Simulation summary

DFT-r2SCAN run on zinc-blende ZnS in F-43m, Mo_Zn (remark: this charge state isn't settled) finished: QTAIM charge of the Mo atom with the defect in the +1 charge state = 1.37 e, QTAIM charge of the Mo atom with the defect in the 0 charge state = 1.12 e